{"compound": "monoclinic MnCoPtAu6", "space_group": "Cm", "method": "hybrid DFT (HSE06)", "remark": "doubtful: the cells may be in different spin or electronic states, so their differences needn't come from the stated change", "magnetic moment [μB per atom]": 0.8}
{"compound": "TiCoPtZn", "space_group": "F-43m", "method": "LDA (VWN)", "remark": "not the ground state", "magnetic moment [μB per atom]": 0.2}
{"compound": "trigonal Mn2Rh3Sb", "space_group": "P-3m1", "system": "-1.5% biaxial strain in the (0001) plane", "method": "DFT-PBEsol", "magnetic moment [μB per atom]": 1.5}
{"compound": "tetragonal Mg2GdCu", "space_group": "I4/mmm", "system": "on the lattice of Mg2GdAg", "method": "LDA+U", "magnetic moment [μB per atom]": 0.0}
{"compound": "tetragonal VCrPt6", "space_group": "P4/mmm", "system": "+0.75% biaxial strain in the (001) plane", "method": "DFT-PBEsol", "magnetic moment [μB per atom]": 0.5}
{"compound": "tetragonal Pt12CoNi2", "space_group": "I4/m", "method": "DFT (r2SCAN)", "magnetic moment [μB per atom]": 0.6}
{"compound": "rhombohedral Mn3MoO6", "space_group": "R-3", "method": "hybrid DFT (HSE06)", "magnetic moment [μB per atom]": 1.5}
{"compound": "tetragonal MnFe2In3", "space_group": "P4/mmm", "method": "DFT (r2SCAN)", "remark": "not the ground state; doubtful: it relaxed to a cell whose proportions differ from the given one's by over 8%", "magnetic moment [μB per atom]": 1.5}
{"compound": "tetragonal SmSF", "space_group": "P4/nmm", "system": "at 4 GPa", "method": "DFT-PBEsol", "magnetic moment [μB per atom]": 1.7}
{"compound": "monoclinic CrHfCN", "space_group": "P2_1/c", "method": "HSE12s", "magnetic moment [μB per atom]": 0.7}
{"compound": "Hf4NbMoSe6Te6", "space_group": "P1", "method": "MS0", "magnetic moment [μB per atom]": 0.1}
{"compound": "monoclinic Sr2V3O8", "space_group": "C2/m", "method": "DFT-PBEsol", "magnetic moment [μB per atom]": 0.2}
{"compound": "Tl2CaMn2Te4", "space_group": "C2/m", "method": "DFT (r2SCAN)", "magnetic moment [μB per atom]": 0.0}
{"compound": "tetragonal Y2MnPd4As3", "space_group": "P-4m2", "method": "hybrid DFT (HSE06)", "magnetic moment [μB per atom]": 0.5}
{"compound": "triclinic C6H6Cl6FeO9Ru2", "space_group": "P-1", "system": "at 1.5 GPa", "method": "rVV10", "magnetic moment [μB per atom]": 0.1}
{"compound": "orthorhombic Fe5Cd", "space_group": "Cmmm", "method": "hybrid DFT (HSE06)", "magnetic moment [μB per atom]": 2.5}
{"compound": "trigonal V2SnO6", "space_group": "P-31m", "system": "spins alternating (0001) planes", "method": "hybrid DFT (HSE06)", "magnetic moment [μB per atom]": 0.0}
{"compound": "NbW3Co8", "space_group": "P-4m2", "method": "HSE12", "magnetic moment [μB per atom]": 1.6}
{"compound": "cubic TaTi2", "space_group": "Fd-3m", "method": "MS-B86bl", "magnetic moment [μB per atom]": 0.7}
{"compound": "ZrMnIr", "space_group": "Imma", "method": "BLYP", "magnetic moment [μB per atom]": 0.0}
{"compound": "alpha-NiMoO4", "space_group": "C2/m", "system": "+2.4% biaxial strain in the (001) plane", "method": "r2SCAN+rVV10", "magnetic moment [μB per atom]": 0.3}
{"compound": "CoPd", "space_group": "Pm-3m", "method": "WC", "magnetic moment [μB per atom]": 1.1, "experiment": "CoPd (phase not stated): saturation moment per atom = 1.16 μB"}
{"compound": "hexagonal FeO", "space_group": "P6_3/mmc", "system": "spins up-up-down", "method": "HSE12", "remark": "doubtful: the cells may be in different spin or electronic states, so their differences needn't come from the stated change", "magnetic moment [μB per atom]": 0.7}
{"compound": "monoclinic C4H14I2CoN2O6", "space_group": "P2_1/c", "method": "hybrid DFT (HSE06)", "magnetic moment [μB per atom]": 0.1}